* CaCu4Si3 (P4/mmm), neutral Cu monovacancy (V(Cu)), relative to the pure elements, supercell of 32 atoms: GGA-PBEsol E_f 1.36 eV
* Sr3Al2Hf3O12 (R3), neutral native O interstitial (O(i)), relative to the pure elements, supercell of 40 atoms: SCAN (remark: doubtful: it includes the strain energy of another functional's geometry) E_f -0.24 eV
* BaAgBiS3 (P2_1/m), neutral Ba-on-Bi antisite (Ba(Bi)), relative to the pure elements, supercell of 24 atoms: MS-B86bl (remark: doubtful: it includes the strain energy of another functional's geometry) E_f -2.69 eV
* NbIrNi4 (F-43m), neutral Ni monovacancy (V(Ni)), relative to the pure elements, supercell of 24 atoms: HSE (remark: doubtful: it includes the strain energy of another functional's geometry) E_f -1.53 eV
* Pd6AgBi (P4/mmm), neutral interstitial N (N(i)), relative to the pure elements, supercell of 32 atoms: OFR2 (remark: doubtful: it includes the strain energy of another functional's geometry) E_f 1.77 eV
* In5GaSb6 (P2), neutral In monovacancy (V(In)) (site 1 of 3), relative to the pure elements, supercell of 24 atoms: PET-MAD-S 1.6 (machine-learned potential) E_f 2.75 eV
* CaCuAl (I4/mmm), neutral Cu interstitial, 30-atom cell, from the pure elements: LDA (remark: doubtful: it includes the strain energy of another functional's geometry) E_f 0.47 eV
* Mg2Pb4S5Se (Pmm2), neutral S monovacancy (V(S)) (site 2 of 5), relative to the pure elements, supercell of 24 atoms: LDA (remark: doubtful: it includes the strain energy of another functional's geometry) E_f 2.69 eV
* Cd2Sn2As3Sb (C2), neutral Sn monovacancy (V(Sn)), relative to the pure elements, supercell of 32 atoms: MACE-MPA-0 (machine-learned potential) E_f 0.97 eV
* La2RhBi4 (P-4m2), neutral native La interstitial (La(i)), relative to the pure elements, supercell of 28 atoms: r2SCAN+D3(BJ) E_f -0.59 eV
* Sr2Rh4CuSb3 (P-4m2), neutral Sr monovacancy (V(Sr)), relative to the pure elements, supercell of 30 atoms: GGA-PBEsol (remark: doubtful: it relaxed to a cell whose proportions differ from the given one's by over 8%) E_f 3.53 eV
* Mo3Pt2Cu3 (P-4m2), neutral Cu vacancy (next to 4 Cu, 4 Mo and 4 Pt), 32-atom cell, from the pure elements: HSE (remark: doubtful: it includes the strain energy of another functional's geometry) E_f 1.49 eV
* BaIr2GaSn (P4/nmm), neutral Ga monovacancy (V(Ga)), relative to the pure elements, supercell of 30 atoms: PET-MAD-S 1.6 (machine-learned potential) E_f 2.57 eV
* YRu2GeC (Cmcm), neutral native C interstitial (C(i)), relative to the pure elements, supercell of 30 atoms: PET-MAD-S 1.6 (machine-learned potential) E_f 1.45 eV
* MnFeAl2 (Fm-3m), neutral Al monovacancy (V(Al)), relative to the pure elements, supercell of 32 atoms: r²SCAN (remark: doubtful: the cell may not be fully relaxed) E_f 0.59 eV
* Ag4Al3 (P1), neutral Ag vacancy (site 4 of 4), 28-atom cell, Al-rich: GGA-PBEsol E_f 0.70 eV
* GaAlS3, neutral Ga-on-Al antisite (Ga(Al)) in a sheet, relative to the pure elements, supercell of 20 atoms: GGA-PBEsol E_f 1.34 eV
* BaCaZnIn (F-43m), neutral Zn monovacancy (V(Zn)), relative to the pure elements, supercell of 32 atoms: optB88-vdW (remark: doubtful: it includes the strain energy of another functional's geometry) E_f 0.73 eV
* TaNbC2 (P-1), neutral C monovacancy (V(C)) (site 5 of 5), relative to the pure elements, supercell of 32 atoms: r²SCAN E_f 0.46 eV
* CoCN2 (P6_3/mmc), neutral N-on-C antisite (N(C)), relative to the pure elements, supercell of 32 atoms: r²SCAN E_f 1.40 eV
* LaYCu2 (P4/mmm), neutral Y monovacancy (V(Y)), relative to the pure elements, supercell of 32 atoms: PET-OMat-S (machine-learned potential) E_f 1.66 eV
* GaAlNP (P3m1), neutral N vacancy, 36-atom cell, from the pure elements: PET-OMAD-S (machine-learned potential) E_f 2.36 eV
* SnSi4 (Imma), neutral Si monovacancy (V(Si)) (site 4 of 4), 50-atom cell, Si-rich growth conditions: LDA (remark: doubtful: it includes the strain energy of another functional's geometry) E_f 2.11 eV
* Ga4PAsSb2 (Amm2), neutral native Ga interstitial (Ga(i)), relative to the pure elements, supercell of 32 atoms: WC (remark: doubtful: it includes the strain energy of another functional's geometry) E_f 1.53 eV
* CsNaPtAs2 (C2/c), neutral As monovacancy (V(As)), relative to the pure elements, supercell of 30 atoms: SOGGA11 (remark: doubtful: it includes the strain energy of another functional's geometry) E_f 1.40 eV
* CoPtNi6 (P4/mmm), neutral Pt vacancy, 32-atom cell, from the pure elements: r²SCAN (remark: doubtful: it includes the strain energy of another functional's geometry) E_f 1.77 eV
* AuInBi (P3m1), neutral Au-on-Bi antisite (Au(Bi)) (next to 4 Au, 3 Bi and 3 In), relative to the pure elements, supercell of 36 atoms: GGA-PBEsol (remark: doubtful) E_f 0.33 eV
* CdSn2Te3 (I4/mmm), neutral Sn monovacancy (V(Sn)), relative to the pure elements, supercell of 30 atoms: r²SCAN E_f 0.23 eV
* Hf2TaNbC4 (I4/mmm), neutral interstitial N (N(i)), relative to the pure elements, supercell of 32 atoms: LAK (remark: doubtful: it includes the strain energy of another functional's geometry) E_f 3.92 eV
* Ga8AsSb7 (Amm2), neutral As-on-Sb antisite (As(Sb)) (site 1 of 4), relative to the pure elements, supercell of 32 atoms: r2SCAN+rVV10 E_f -0.26 eV
* IrAsTe (Pmn2_1), neutral Ir monovacancy (V(Ir)), relative to the pure elements, supercell of 24 atoms: r²SCAN E_f 3.31 eV
* La4Zr3O12 (R-3), neutral La-on-Zr antisite (La(Zr)) (site 2 of 2), relative to the pure elements, supercell of 38 atoms: GGA-PBEsol E_f 3.63 eV